DFT results

ωB97M-V/SMD//B3LYP-D4 run on fourth transition state in the aqueous cleavage of the Si-O bond of Si(OH)F2-OSiH3 (a cluster model of SiO2) by NH3, 3 further explicit waters, etchant at 1 mol/L, associative path; at this point: Si-O breaks finished: Wiberg index of the scissile Si–O bond to the leaving group = 0.09, charge of the central Si in Knizia's intrinsic atomic orbital scheme = 1.94 e, IAO partial charge of the leaving oxygen atom = -0.90 e
rev-vdW-DF2//r2SCAN+rVV10 run on amorphous Al2O3 with 7.2 OH per nm², reaction CH3S* + H* → MeSH at a full inhibitor layer of methanethiol (bound by MeSH + OH* → CH3S* + H2O; 4.5 per nm²), 1.11 nm² cell (remark: r2SCAN+rVV10 missed its lab check on layers' densities and losses; an unconfirmed saddle; one patch of a glass that a learned potential made; the slab has a lower form) finished: energy barrier to reaction = 0.90 eV
ωB97M-V//ωB97X-D3(BJ) run on the gas-phase dissociation tBu-amd⁺ (rearranged) → (CH3)3CNCNC(CH3)3⁺ + CH3, parent molecule: the neutral radical of the N,N'-di-tert-butylacetamidinato ligand (remark: not checked against measurements) finished: ΔE_diss(0 K) = 3.72 eV
r2SCAN-D4/SMD//B3LYP-D4 run on Si(SiH3)(OH)2-SiH3 + HF + H3O⁺ (aqueous Si–Si cleavage, Si cluster model), 3 additional explicit water molecules, 1 M preassociated etchant, associative pathway (remark: this method missed its lab check) finished: reactant-complex free energy at 25 °C, referenced to the free reactants = 21.1 kJ/mol, ΔG at 25 °C from the separated reactants to the first transition state (Si–F bond formation with hydrogen transfer) = 75.5 kJ/mol, G(adduct intermediate) − G(separated reactants) at 25 °C = 60.0 kJ/mol, Gibbs free energy of TS2 (Si–Si cleavage with 2 H transfers) relative to the separated reactants at 25 °C = 91.8 kJ/mol, free energy of the product complex with respect to the isolated reactants at 25 °C = -97.1 kJ/mol
ωB97X-D3(BJ) run on gaseous CuHCl⁻, singlet, anion of: chlorohydridocopper finished: interatomic distance d(Cu-H) = 1.534 angstrom, interatomic distance d(Cu-Cl) = 2.185 angstrom, ∠Cl–Cu–H = 180 °
r2SCAN with semicore states run on amorphous In2O3, O atom (bonded to 3 In at 2.08 to 2.16 Å), defect-free, quenched sample 1 (remark: such values missed their lab check; a learned potential made the glass) finished: nuclear quadrupole coupling constant C_Q of ¹⁷O = 3.91 MHz
DFT-r2SCAN run on Ru (P63/mmc), cleavage through a sheet of Be on Ru sites in the (0001) plane, 3.95 Be per nm² or 1 per 4 primitive cells of the plane, neutral cell, cut between atomic planes 2.13 Å apart finished: unrelaxed E_sep (opening δ = 0.25 Å) = 0.443 J/m², unrelaxed E_sep (opening δ = 0.45 Å) = 1.116 J/m², unrelaxed E_sep (opening δ = 0.52 Å) = 1.367 J/m², unrelaxed E_sep (opening δ = 0.65 Å) = 1.833 J/m², unrelaxed E_sep (opening δ = 0.9 Å) = 2.666 J/m², unrelaxed E_sep (opening δ = 1.4 Å) = 3.912 J/m²
ωB97M-V/SMD//B3LYP-D4 with 12 explicit outer waters plus a DLPNO-CCSD(T) correction found without them run on loss of H⁺ from the neutral complex [As(H2PO4)(OH)2] to give [As(HPO4)(OH)2]⁻ in water, ligand, in any protonation state: phosphate (remark: the same calculation in ωB97M-V/SMD missed its lab check; the method's mean absolute error on like measurements is 1.9 log units) finished: dissociation constant (pKa, 25 °C) = 0.3
ωB97M-V//ωB97X-D3(BJ) run on gas-phase dissociation Sn(OH)(Me-amd)⁻ (rearranged) → Sn(Me-amd) + OH⁻, Me-amd: N,N'-dimethylacetamidinato (remark: not checked against measurements) finished: ΔE_diss(0 K) = 2.45 eV
r2SCAN+rVV10 run on vacuum-separated Hf0.5Zr0.5O2 (100) slab containing 2 cation layers and constructed from the monoclinic structure (space group P21/c), Hf and Zr alternating from plane to plane, clean and uncapped (remark: not checked against measurements) finished: surface stress along the 5.21 Å cell edge (tensile positive) = 0.05 N/m, surface stress component perpendicular to the 5.21 Å axis (positive in tension) = -1.10 N/m, absolute off-diagonal component of the surface stress tensor, with one axis along the 5.21 Å cell edge = 0.01 N/m
ωB97X-D3(BJ) run on gaseous AsH2Et⁺, doublet, cation of: ethylarsine finished: center-to-ligand As-H separation = 1.498 angstrom, center-to-ligand As-C separation = 1.931 angstrom, ∠C–As–H = 112 °, θ_H-As-H = 107 °
r2SCAN + Boltzmann transport with a constant mean free path run on BaZnSn (P63/mmc), r2SCAN structure (remark: this method missed its lab check; the mean Hall coefficient's sign depends on the scattering that is assumed; the bands' parts of the mean Hall coefficient nearly cancel, so unequal scattering could change even its sign; so anisotropic that a polycrystal's value can lie far from the mean) finished: ordinary Hall coefficient R_0 at 295 K in a weak field parallel to a (negative for electron-like carriers) = -39.6 ×10⁻¹⁰ m³/C, ordinary weak-field Hall coefficient at 295 K with the field along the c axis (negative for electron-like carriers) = 16.6 ×10⁻¹⁰ m³/C, 295 K ordinary Hall coeff. (low field, avg. over directions, − for electrons, + for holes) = -20.8 ×10⁻¹⁰ m³/C
LAK on r2SCAN geometries run on In2O3 (Ia-3) doped with hafnium to 9.5×10²⁰ cm⁻³ (3.12% of the indium sites), neutral dopant in a periodic supercell, site coordinated by 6 O, undoped r2SCAN lattice parameters, site symmetry 2, without SOC (remark: the same calculation in HSE06 missed its lab check; another form is close in energy, and other methods may prefer it) finished: Fermi energy referenced to the VBM = 3.135 eV, blue shift of the absorption edge = 1.233 eV, optical effective mass of the conduction electrons = 0.401 m0, bare plasma frequency ω_p = 1.81 eV
r2SCAN+rVV10 run on substrate-free HfO2 film with a thickness of 6 cation layers, cut parallel to the (001) plane of the polar Pca21 crystal, polar axis ∥ c, per 1×2 cell of 52 Å²: 2 OH⁻ on the positive face, 2 H⁺ on the negative face, 2 Lu-for-Hf substitutions, 1 O vacancy, with Lu in the surface cation layer at the positive end of the polarization (remark: not checked against measurements; includes a lasting rearrangement of the host) finished: mean effective coordination number (ECoN) of Lu = 5.15, average Lu bond length = 2.178 angstrom, average Bader effective charge of Lu = 2.12 e, distance between the two closest Lu atoms = 3.39 angstrom, shortest Lu–V_O distance = 2.49 angstrom, average bond vector change in regions remote from the dopants = 0.01 angstrom
RPBE//r2SCAN+rVV10 run on O-covered Pt(111) at a coverage of 1.2 O atoms/nm², starting from the clean surface, reaction 1/2 O2(g) → O(surface), periodic surface cell, 0.80 nm² in area (remark: r2SCAN+rVV10 missed its lab check; r2SCAN+rVV10's magnetism here may be an artefact) finished: mean energy of reaction for building up this coverage from zero = -0.81 eV
rev-vdW-DF2//r2SCAN+rVV10 run on clean (110) facet of Mo, reaction C2H5S* → C2H5* + S* at a full inhibitor layer of ethanethiol (bound by EtSH → C2H5S* + ½ H2; 5.9 per nm²), 1.54 nm² of surface per supercell (remark: r2SCAN+rVV10 missed its lab check on layers' densities and losses; the products may lie far above their lowest places) finished: reaction energy with products adsorbed = 0.17 eV
LAK on r2SCAN geometries run on amorphous InGaZnO4 of low density (4.75 g/cm³), O atom (bonded to 2 In, 1 Ga and 1 Zn; 2.49 Å from the defect) at an O vacancy holding two H (charge +2; as one H on metal and a hydroxyl; the missing O was bonded to 2 In and 1 Ga; nearest metals Ga at 1.7 Å, In at 2.0 Å, In at 2.4 Å, Ga at 3.3 Å and Zn at 3.8 Å) (remark: such values missed their lab check; a learned potential made the glass) finished: nuclear quadrupole coupling constant C_Q of ¹⁷O = 2.98 MHz
r2SCAN with semicore states run on amorphous Ga2O3, O atom (bonded to 3 Ga at 1.82 to 1.98 Å), defect-free, quenched sample 3 (remark: such values missed their lab check; a learned potential made the glass) finished: nuclear quadrupole coupling constant C_Q of ¹⁷O = 5.13 MHz
PBE0-D3(BJ)//ωB97X-D3(BJ) run on gas-phase dissociative ionization e⁻ + HfF4(NMe3) → HfF3(NMe3)⁺ + F + 2 e⁻ (remark: not checked against measurements) finished: 0 K thermochemical limit for the reaction = 12.17 eV
HSE06 on r2SCAN geometries run on amorphous oxide with a metal composition of In:Ga:Zn = 3:1:1, In atom (bonded to 5 O; 3.84 Å from the defect) at an O vacancy holding one H (charge +1; as H on metal; the missing O was bonded to 2 In and 2 Zn; nearest metals Zn at 2.0 Å, In at 2.1 Å, In at 2.4 Å, Zn at 2.6 Å and Zn at 3.1 Å) (remark: such values missed their lab check, which had only other elements; a learned potential made the glass) finished: ¹¹⁵In nuclear quadrupole coupling constant (C_Q) = 275 MHz
HSE06 on r2SCAN+rVV10 geometries run on the 180° domain wall on (100) in polar orthorhombic (Pca21) ZrO2, with the tetragonal pattern kept and the polar layers in register, strained across the polar axis by +1.5% along a and 0% along b (remark: not checked against measurements) finished: theoretical band gap E_g (of a single domain, on the supercell's k-mesh) = 5.49 eV, theoretical band gap E_g (with the walls, on the supercell's k-mesh) = 5.52 eV, upward shift of the valence band top from its single-domain position = 0.00 eV, ΔE_c relative to a single domain = 0.03 eV
rev-vdW-DF2 with HSE06 band edges run on Al7BN8 (Cm), substitutional C impurity at the B site, chemically ordered alloy, elemental reservoirs (Δμ_i = 0 for all species) (remark: not checked against measurements) finished: E_form (E_F at midgap) = 4.36 eV, preferred defect charge q with the electron chemical potential at mid-gap = 1 e
PBE0-D3(BJ)//ωB97X-D3(BJ) run on the gas-phase reaction HfCl4 + Si(NH2)4 → Hf(NH2)Cl3 + SiCl(NH2)3, second reactant: a molecular model of an amino group; surface modeled: silicon nitride (remark: not checked against measurements; the saddle lies below the separated products; another of the model's groups binds in the highest saddle, which may lie too low) finished: singlet TS enthalpy relative to isolated reactants (T = 298 K) = -29.3 kJ/mol
transition-state theory on HSE06-D3(BJ)//r2SCAN+rVV10 run on hydroxylated monoclinic HfO2(001) surface with a bridging OH density of 7.6 nm⁻², reaction O-H* + O-HfCl3* → (O)2HfCl2* + HCl (later ligand exchange; following O-H* + HfCl4 → O-HfCl3* + HCl; the grafted Hf is bonded to two O and one OH of the surface; one surface proton has also moved), slab model with a 1.06 nm² lateral cell (remark: r2SCAN+rVV10 missed its lab check on barriers; may be largely strain; the products lie above the transition state; the saddle may be that of another motion) finished: base-10 logarithm of the barrier-crossing rate constant in s⁻¹ at 100 °C = -5.7, base-10 logarithm of the barrier-crossing rate constant in s⁻¹ at 200 °C = -1.6, base-10 logarithm of the barrier-crossing rate constant in s⁻¹ at 300 °C = 1.1, base-10 logarithm of the barrier-crossing rate constant in s⁻¹ at 400 °C = 3.0
DFT-r2SCAN run on amorphous oxide with a metal composition of In:Ga:Zn = 4:1:1, O atom (bonded to 3 In and 1 Zn; 2.62 Å from the defect) at an O vacancy holding one H (charge -1; as H on metal; the missing O was bonded to 3 In and 1 Zn; nearest metals Zn at 1.6 Å, In at 2.1 Å, In at 2.2 Å, In at 3.6 Å and In at 3.7 Å) (remark: not checked against measurements; a learned potential made the glass; it may ionize in a larger cell; metals trap two of the electrons, and in HSE06 such forms are almost never as stable as charge +1; includes a lasting rearrangement of the glass; without the cell's charged background, about 0.2 eV higher per unit of positive charge; with the core hole its sign may differ) finished: initial-state oxygen 1s core-electron binding energy minus its mean value in the film without defects = 0.21 eV, change in the atom's initial-state O 1s binding energy on introducing the defect = 0.37 eV
r2SCAN+rVV10 run on Ir(111) with a terrace Br coverage of 1.0 nm⁻², etch step *Ir + *Br → IrBr(g) (the Ir is an adatom, and takes Br from the terrace), periodic surface cell, 1.02 nm² in area finished: Ir-Br separation at the saddle point (bond formed in the reaction) = 3.22 angstrom, r‡(Ir-Br), shorter of two cleaved bonds = 2.87 angstrom, Ir-Br distance at the transition state, a bond that the reaction breaks, longer of two = 3.40 angstrom, lower bound on the imaginary-mode wavenumber of the transition state = 67 cm-1
r2SCAN with HSE06 band edges run on zinc blende Ge0.5Si0.5 (F-43m), substitutional Ca impurity at the Si site (remark: not converged with the cell's size) finished: donor level (0/+) above E_v = 0.24 eV, donor level (0/+) below E_c = 0.85 eV
transition-state theory on ωB97M-V//PBE0-D3(BJ) run on gas-phase reaction Si(NMe2)3(OiPr) → SiH(NMe2)3 + Me2CO (remark: not checked against measurements) finished: common logarithm of the unimolecular rate coefficient in the high-pressure limit (s⁻¹), 200 °C = -19.2, common logarithm of the unimolecular rate coefficient in the high-pressure limit (s⁻¹), 300 °C = -13.5, common logarithm of the unimolecular rate coefficient in the high-pressure limit (s⁻¹), 400 °C = -9.5
r2SCAN + T-matrix and Boltzmann transport run on wurtzite BeO (P63mc), H in an interstitial position, charge state -1, free-carrier scattering neglected, defect concentration 1 × 10²⁰ cm⁻³ (remark: this method missed its lab check on dopants that give free carriers; the defect's scattering is probably a little low) finished: mean phonon-defect scattering rate τ⁻¹ at a frequency of 3 THz = 0.67 ns⁻¹, mean phonon-defect scattering rate τ⁻¹ at a frequency of 4 THz = 2.1 ns⁻¹, mean phonon-defect scattering rate τ⁻¹ at a frequency of 6 THz = 11 ns⁻¹, mean phonon-defect scattering rate τ⁻¹ at a frequency of 8 THz = 55 ns⁻¹, mean phonon-defect scattering rate τ⁻¹ at a frequency of 12 THz = 120 ns⁻¹, mean phonon-defect scattering rate τ⁻¹ at a frequency of 16 THz = 130 ns⁻¹
r2SCAN ΔSCF on r2SCAN+rVV10 geometries run on Si(100)-(2×1), with one Cl on each dimer atom, Al atom (bonded to 3 Cl, and to Cl of the surface) of intact adsorbed AlCl3, coverage 0.85 per nm² (remark: its lab check passed, but had no case like this; its calibration, in a metal, may not carry over) finished: Al 2p3/2 binding energy (referenced to the vacuum level of the adsorbate-free surface, calibrated to one measured line) = 80.39 eV
r2SCAN with a full core hole run on amorphous ternary oxide containing indium and zinc in a mole ratio of 1 to 1, O atom (of those within 4 Å) whose 1s level changes most at an O vacancy (charge +2) (remark: such values missed their lab check; a learned potential made the glass; some sites aren't minima in HSE06; some sites include a lasting rearrangement of the glass) finished: defect-induced shift of the O K-edge XANES centroid for the same atom (mean of 16 sites) = -0.02 eV, shift in the centre of gravity of the O K-edge absorption with respect to the same atom in the absence of the defect, minimum across 16 sites = -0.57 eV, O K-edge XAS center-of-mass shift relative to the same atom with no defect (top of the range over 16 sites) = 0.40 eV, O K-edge XAS centroid shift std. dev. (1σ, 16 sites) = 0.22 eV, site-averaged oxygen K-edge X-ray absorption centroid shift (6 sites bonded to 2 indium and 2 zinc atoms, each referenced to the same atom without the defect) = 0.01 eV, site-averaged oxygen K-edge X-ray absorption centroid shift (4 sites bonded to 3 indium and 1 zinc atoms, each referenced to the same atom without the defect) = 0.01 eV
r2SCAN+rVV10 run on parallel-plate capacitor of wurtzite-type Al0.67Sc0.33N(0001) with both Pt(111) plates grounded, 8 cation planes thick, ordered alloy with zigzag chains of the rarer cation, at -1% biaxial strain, fcc Pt strained to fit the film, abrupt single-domain model, planes counted from the interface that the polarization points away from (remark: not checked against measurements) finished: local cation–anion polar displacement normal to the interface at cation plane 1 = 0.45 angstrom, local cation–anion polar displacement normal to the interface at cation plane 2 = 0.55 angstrom, local cation–anion polar displacement normal to the interface at cation plane 3 = 0.55 angstrom, local cation–anion polar displacement normal to the interface at cation plane 4 = 0.55 angstrom, local cation–anion polar displacement normal to the interface at cation plane 5 = 0.55 angstrom, local cation–anion polar displacement normal to the interface at cation plane 6 = 0.54 angstrom